DFT results

MoCl5 adsorbed on a full inhibitor layer of butylphosphonic acid (bound by BuPO3H2 → PC4H10O3* + ½ H2; 5.4 per nm²), less one molecule per cell, on clean Cu(111) (lateral cell area: 1.48 nm²) was studied in r2SCAN+rVV10 (remark: the adsorbed precursor is ionized, so this holds only at about one per cell; the reference layer relaxed to a lower form), where its shortest distance from the molecule's Cl to an inhibitor's H equals 2.59 Å, its precursor Mo height above the top non-hydrogen atom of the undisturbed layer equals 0.6 Å and its Bader charge of the adsorbate equals -0.69 e.
MoCl5 adsorbed on a full inhibitor layer of butylphosphonic acid (bound by BuPO3H2 + OH* → PC4H10O3* + H2O; 3.4 per nm²) on a-TiO<sub>2</sub> with a surface OH coverage of 4.1 per nm² (lateral cell area: 1.46 nm²) was studied in r2SCAN+rVV10 (remark: one patch of a glass that a learned potential made), where its shortest distance from the molecule's Cl to an inhibitor's H equals 2.58 Å, its precursor Mo height above the top non-hydrogen atom of the undisturbed layer equals -0.5 Å and its Bader charge of the adsorbate equals 0.00 e.
Within r2SCAN+rVV10, trichloro(cyclopentadienyl)hafnium adsorbed on a full inhibitor layer of acetylacetone (enol) (bound by Hacac → C5H7O2* + ½ H2; 2.5 per nm²) on clean Ru(0001) (lateral cell area: 1.57 nm²) is found to have a shortest distance from the molecule's Cl to an inhibitor's H of 2.77 Å, a precursor Hf height above the top non-hydrogen atom of the undisturbed layer of 0.3 Å and a Bader charge of the adsorbate of 0.00 e.
MoCl5 adsorbed on a full inhibitor layer of hexafluoroacetylacetone (enol) (bound by Hhfac → C5HO2F6* + ½ H2; 2.8 per nm²) on TiN (100), bare (lateral cell area: 1.78 nm²) was studied in r2SCAN+rVV10 (remark: the adsorbed precursor is ionized, so this holds only at about one per cell), where its shortest distance from the molecule's Cl to an inhibitor's H equals 2.61 Å, its precursor Mo height above the top non-hydrogen atom of the undisturbed layer equals 2.2 Å and its Bader charge of the adsorbate equals -0.44 e.
Within r2SCAN+rVV10, MoO2Cl2 adsorbed on a full inhibitor layer of butyltrihydroxysilane (bound by Si(nBu)(OH)3 + NH2* → SiC4H11O3* + NH3; 3.4 per nm²) on non-crystalline Si<sub>3</sub>N<sub>4</sub> with 4.3 surface NH<sub>2</sub> and 4.3 surface NH per square nanometer (lateral cell area: 1.16 nm²) (remark: one patch of a glass that a learned potential made; the slab has a lower form) is found to have a shortest distance from the molecule's Cl to an inhibitor's H of 2.44 Å, a shortest distance from the molecule's Mo to an inhibitor's O of 2.25 Å, a precursor Mo height above the top non-hydrogen atom of the undisturbed layer of -1.9 Å and a Bader charge of the adsorbate of -0.08 e.
Within r2SCAN+rVV10, HfCl4 adsorbed on a full inhibitor layer of ethanol (bound by EtOH → C2H5O* + H*; 5.1 per nm²) on bare C54-TiSi2(001) (1.57 nm² cell) (remark: the slab has a lower form) is found to have a shortest distance from the molecule's Cl to an inhibitor's H of 2.95 Å, a precursor Hf height above the top non-hydrogen atom of the undisturbed layer of 3.0 Å and a Bader charge of the adsorbate of 0.01 e.
MoCl5 adsorbed on a full inhibitor layer of butanethiol (bound by BuSH → C4H9S* + ½ H2; 5.9 per nm²), less one molecule per cell, on clean Mo(110) (lateral cell area: 1.54 nm²) was studied in r2SCAN+rVV10 (remark: it binds more strongly between the inhibitors; the adsorbed precursor is ionized, so this holds only at about one per cell), where its shortest distance from the molecule's Cl to an inhibitor's H equals 2.59 Å, its precursor Mo height above the top non-hydrogen atom of the undisturbed layer equals 1.5 Å and its Bader charge of the adsorbate equals -0.89 e.
MoCl5 adsorbed on a full inhibitor layer of aniline (bound by aniline → aniline*; 1.8 per nm²) on bare Pt(111) (1.67 nm² cell) was studied in r2SCAN+rVV10, where its shortest distance from the molecule's Cl to an inhibitor's H equals 2.23 Å, its shortest distance from the molecule's Mo to an inhibitor's N equals 2.30 Å, its precursor Mo height above the top non-hydrogen atom of the undisturbed layer equals 1.9 Å and its Bader charge of the adsorbate equals -0.92 e.
HfCl4 adsorbed on a full inhibitor layer of pentanenitrile (bound by BuCN → C5H8N* + ½ H2; 2.7 per nm²) on clean W(110) (lateral cell area: 1.48 nm²) was studied in r2SCAN+rVV10 (remark: it binds more strongly between the inhibitors), where its shortest distance from the molecule's Cl to an inhibitor's H equals 2.88 Å, its precursor Hf height above the top non-hydrogen atom of the undisturbed layer equals 2.5 Å and its Bader charge of the adsorbate equals -0.03 e.
Within r2SCAN+rVV10, MoCl5 adsorbed on a full inhibitor layer of (dimethylamino)trimethylsilane (bound by SiMe3(NMe2) + H* → SiC3H9* + C2H7N; 2.7 per nm²) on amorphous WO3 with 4.1 OH per nm² (a model of tungsten's native oxide) (1.46 nm² cell) (remark: one patch of a glass that a learned potential made) is found to have a shortest distance from the molecule's Cl to an inhibitor's H of 2.70 Å, a precursor Mo height above the top non-hydrogen atom of the undisturbed layer of 1.4 Å and a Bader charge of the adsorbate of -0.02 e.
MoCl5 adsorbed on a full inhibitor layer of butanethiol (bound by BuSH → C4H9S* + H*; 0.7 per nm²) on dried amorphous SiO2, with strained, exposed Si and 1.4 free OH per nm² (1.45 nm² cell) was studied in r2SCAN+rVV10 (remark: one patch of a glass that a learned potential made; the slab has a lower form), where its shortest distance from the molecule's Cl to an inhibitor's H equals 2.39 Å, its shortest adsorbate–surface Cl–H distance (Cl of the adsorbate, H of the surface) equals 2.21 Å, its shortest adsorbate–surface Mo–O distance (Mo of the adsorbate, O of the surface) equals 2.27 Å, its precursor Mo height above the top non-hydrogen atom of the undisturbed layer equals 0.7 Å and its Bader charge of the adsorbate equals -0.05 e.